DFT results

formula	system	theory	remark	difference in gas-referenced transition-state energy between the covered and clean surfaces (covered − clean) [eV]
elementary step SiH<sub>3</sub>N(CH<sub>3</sub>)<sub>2</sub>* → SiH<sub>2</sub>N(CH<sub>3</sub>)<sub>2</sub>* + H* on the Si termination of tetragonal WSi<sub>2</sub>(112) at 6.4 nm⁻² Br precoverage	slab area 1.24 × 10⁻¹⁴ cm² per cell	r2SCAN+rVV10//rev-vdW-DF2	the same calculation in rev-vdW-DF2 missed its lab check on clean surfaces' barriers; the layer has a lower arrangement that the search missed; the surface itself rearranges; the layer rearranges into a higher form than its reference, and a lower one may exist; DFT didn't follow the whole path; it binds differently on the clean surface	1.51